Mg4RhGa [I4/mcm] by AM05 => density of states within about 0.4 eV of the Fermi level 0.376 states/eV per atom
MgFe6P4 [P-6m2] by HSE06 => density of states within about 0.4 eV of the Fermi level 0.290 states/eV per atom
MoSnTe4 [#187], neutral tin-on-tellurium antisite (Sn(Te)) (next to 3 Sn), supercell size: 24 atoms by r2SCAN+rVV10 (remark: doubtful) => density of states within about 0.4 eV of the Fermi level 0.297 states/eV per atom
L12 AgPt3 [#221] by WC => density of states within about 0.4 eV of the Fermi level 0.911 states/eV per atom